Formula; Symmetry; System; Theory; Remark; Result
ZnAu2Sc; Fm-3m; (110) surface, 6.9 Å film; PBEsol; -; DOS within ~0.2 eV of EF 0.468 states/eV per atom
SnAc2At2; -; As_Sn defect in a sheet, 1 in 7; r2SCAN; doubtful: the k-mesh, or the interpolation on it, may be too coarse; calculated largest gap near EF 0.634 eV
Al2Ag2Ba; I4/mmm; (100) surface, 4.4 Å film; LDA; -; DOS within ~0.2 eV of EF 0.605 states/eV per atom
LuGdO3; Pnma; (001) surface, 5.6 Å film; PBEsol; -; maximum spin magnetic moment on a single atom 6.865 μB
Pt4Ti3Si4; C2/m; neutral Pt_i defect, 33-atom cell, from the pure elements; rMS-RPBEl; doubtful: it includes the strain energy of another functional's geometry; defect formation energy 1.30 eV
Ti5Ge3; Fmmm; neutral Ge vacancy (9-fold site), 32-atom cell, Ti-rich; BEEF-vdW; doubtful: it includes the strain energy of another functional's geometry; defect formation energy 1.10 eV
CoLaSb2; P4/nmm; neutral La_Co defect, 32-atom cell; PBEsol; -; "DOS within ~0.4 eV of EF 0.717 states/eV per atom; spin polarization near the Fermi level -7.95 %; maximum spin magnetic moment on a single atom 0.837 μB"
LaScBi2O6; R3; P substituting for O (site 2 of 2), 1 in 24; PBEsol; -; "total magnetic moment per cell 1 μB; maximum spin magnetic moment on a single atom 0.298 μB"
Rh2AgSi; P4/mmm; -; optB86b-vdW; doubtful: it includes the strain energy of another functional's geometry; formation energy from the elements -0.43 eV atom⁻¹
CuMg2As2O8; P-1; -; SCAN; -; maximum spin magnetic moment on a single atom 0.700 μB
VHf2S4Se2; C2/m; -; r2SCAN+D3(BJ); -; magnetic moment 0.11 μB/atom
AlRhLi2; F-43m; -; PBEsol+DMFT; -; "largest screened d-shell local moment in the paramagnetic phase 0.042 μB; max. instantaneous d moment 1.050 μB; mass enhancement factor 1.041"
Ga3Co4Fe; P4/mmm; neutral Co_Ga defect (8-fold site), 32-atom cell; r2SCAN; -; "average displacement of first-nearest-neighbor atoms away from the defect site -0.015 Å; maximum atomic displacement in the host lattice 0.025 Å"
infinite-layer CuCaO2; -; Si_Cu defect, 1 in 8; LDA; doubtful: it includes the strain energy of another functional's geometry; energy of substitution -4.11 eV
AlPt2Cr; P4/mmm; Ga_Al defect, 12.5% Ga; r2SCAN-L; -; "DOS within ~0.4 eV of EF 0.527 states/eV per atom; spin polarization near the Fermi level 35.54 %; total magnetic moment per cell 29.77 μB; maximum spin magnetic moment on a single atom 3.340 μB"
GaFeMn2; Fm-3m; -; rVV10; doubtful: it includes the strain energy of another functional's geometry; formation energy from the elements 0.01 eV atom⁻¹